DFT results

* TiSi (space group Pnma), interstitial Br, most stable site, Br takes a site of Si and pushes that atom out, Br next to 5 Ti and 2 Si, host Si displaced off the lattice sites: r²SCAN Bader charge on Br -0.92 e, V_Bader(Br) 19.7 Å^3